DFT results

VCo$_{2}$Si$_{3}$ (11$\bar{2}$0) (R3m), film thickness 5.6 Å by HSE06 (remark: doubtful: it includes the strain energy of another functional's geometry) => surface energy σ 2.31 J m⁻²
Y$_{4}$Ir$_{2}$Pd (R$\bar{3}$m), Zr-on-Y substitution (7-fold site), site fraction 1/16 by PBEsol => energy of substitution 0.26 eV
LaRhP (110) (I4$_{1}$md), film thickness 4.3 Å by r²SCAN+SOC => workfunction 2.88 eV
Fe$_{6}$Co (R$\bar{3}$) by PBEsol => atomic volume 10.9 Å³/atom
GeSi$_{5}$ (Pmn2$_{1}$), Ga-on-Ge substitution, site fraction 1/4 by LDA => energy of substitution 0.62 eV
NbWSe$_{4}$ (Pm) by rVV10 => atomic volume 22.0 Å³/atom
La$_{2}$Y$_{4}$LiAg$_{5}$ (I4/mmm) by r2SCAN => mass density 6.471 g/cm³, average nearest-neighbour interatomic distance 3.124 Å, length of lattice vector a 5.201 Å, lattice parameter c 22.38 Å, mean Ag–neighbor distance (13 nearest neighbors) 3.374 Å, mean Li–neighbor distance (13 nearest neighbors) 3.330 Å
CsAuSe$_{2}$S (C2/c) by HSEsol => calculated maximum bandgap in the neighbourhood of the Fermi energy 2.224 eV, calculated energy separation between the highest filled and lowest empty states 2.224 eV